formula	symmetry	case	theory	remark	result	experimental value
Ta3Ru4Cu	Pmmm	+3% uniaxial strain along [001]	HSE	-	lowest zone-center optical phonon frequency (negative if imaginary) 85.53 1/cm	-
ordered MgZr0.5Ti0.5O3	C2/m	-	r²SCAN	-	ΔH_f -3.23 eV/atom	-
rutile iridium oxide	-	-3.6% biaxial strain in the (110) plane	r²SCAN	-	unit-cell parameter a 4.457 Å; length of lattice vector c 3.048 Å; density ρ 12.32 g/cm3; ⟨d_NN⟩ 1.920 Å; smallest first-neighbour distance of iridium 1.879 Å; maximum first-shell bond length around iridium 1.981 Å	unstrained IrO2 (P42/mnm): density = 11.7 g/cm³; unstrained IrO2 (rutile, P42/mnm): a = 4.49, c = 3.14 Å
W2B (ditungsten boride)	I4/mcm	+4.5% uniaxial strain along [100], other dimensions held	r²SCAN	without LO-TO splitting	ω_max(Γ) 555 1/cm	-
Ca2Mg2AsS2Cl	Imm2	on the lattice of Ca2Mg2AsSe2Cl	vdW-DF3-opt1	-	calculated minimum direct energy gap 1.710 eV	-
Hf3TiCN3	P4/mmm	-	DFT-LDA	-	density of electronic states g(E) within roughly 0.2 eV on either side of the Fermi level 0.301 states/eV per atom	-
Rb2LiTlI4	P2/m	-	GGA-PBEsol	-	S-wave velocity of the polycrystalline material 1.198 km s⁻¹; Debye temperature from elastic constants 115.9 K	-
VPb2Cl6	C2/m	-	PBEsol+DMFT	-	maximum long-time d-shell magnetic moment in the paramagnetic phase 2.969 μ_B; maximum short-time (τ = 0) d-shell moment 3.043 μ_B	-